Calculated properties

lead(II) sulfide (PbS), sheet, keeping the SnS lattice | DFT (PBE) | IP 4.2 eV
gallium(II) telluride (GaTe), sheet, in-plane strain: +3%, biaxial | DFT (PBEsol) | IP 5.3 eV
TiPtS2Te2, sheet, on the lattice of ZrPtS2Te2 | DFT (PBE) (remark: doubtful) | IP 4.7 eV
indium monosulfide (InS), sheet, uniaxial ε = +3% along the shortest lattice translation | r²SCAN+D3(BJ) | IP 6.6 eV
ordered InSe0.5S0.5, sheet | PBE0@PBE (remark: doubtful) | IP 7.1 eV
PtPdS4, sheet, in-plane strain: -3%, biaxial | PBE0@PBE | IP 6.9 eV
germanium monotelluride (GeTe), sheet | WC | IP 4.1 eV
Ge2PBr, sheet, in-plane strain: +1.2%, biaxial | DFT-LDA | IP 5.9 eV
ZrTiS2Se2, sheet, in-plane uniaxial ε = +2%, ⊥ shortest lattice translation, other dimensions kept constant | DFT (PBE) | IP 5.7 eV
ordered W0.5Mo0.5Se2, sheet, in-plane strain: +1%, biaxial | HSE03 | IP 5.6 eV
WMoS4, sheet | rev-vdW-DF2 | IP 5.9 eV
stannous oxide (SnO), sheet, uniaxially strained by +3% along a shortest lattice vector, transverse dimensions unchanged | DFT-LDA | IP 5.6 eV
ordered In0.5Ga0.5Se, sheet | HSEsol (remark: doubtful) | IP 6.4 eV
ZrSSe, sheet | rSCAN (remark: doubtful) | IP 6.8 eV
In5GaSe6, sheet, in-plane strain: +4.8%, biaxial | HSE06@PBE | IP 6.2 eV
Ge3Si3P4As2, sheet, in-plane strain: +2%, biaxial | DFT (PBE) | IP 5.5 eV
stannous bromide (SnBr2), sheet | DFT-LDA | IP 6.5 eV
cadmium(II) bromide (CdBr2), sheet | DFT (PBE) | IP 7.3 eV
vanadium(III) oxybromide (VOBr), sheet | hybrid DFT (HSE06) (remark: doubtful: this k-mesh is coarse for a metal) | IP 6.9 eV
hafnium trisulfide (HfS3), sheet | DFT (PBE) | IP 5.9 eV
Sb2SeTe2, sheet | DFT (r2SCAN) (remark: doubtful) | IP 5.6 eV
SnPtS2Se2, sheet | DFT (PBE) (remark: doubtful) | IP 5.9 eV
ordered ZrSe1.5S0.5, sheet, in-plane strain: -1.5%, biaxial | DFT (PBE) | IP 5.5 eV
lead monoxide (PbO), sheet | DFT (PBE) | IP 4.7 eV
ordered MoS0.5Se1.5, sheet | DFT (PBE) (remark: doubtful) | IP 5.3 eV
LuTaS2Se2, sheet, +1% biaxial strain in its plane | rSCAN (remark: doubtful) | IP 5.9 eV
CaH2O2, sheet, in-plane strain: +1.5%, biaxial | DFT-LDA | IP 5.2 eV
cadmium(II) chloride (CdCl2), sheet | DFT (PBE) | IP 8.0 eV
ordered W0.25Mo0.75O3, sheet, in-plane strain: -2%, biaxial | DFT (r2SCAN) (remark: doubtful) | IP 8.9 eV
magnesia (MgO), sheet | hybrid DFT (HSE06) | IP 6.0 eV
Bi3SbTe6, sheet | DFT (r2SCAN) | IP 5.4 eV
ZrSn2S6, sheet, +1% biaxial strain in its plane | HSE06@PBE | IP 7.3 eV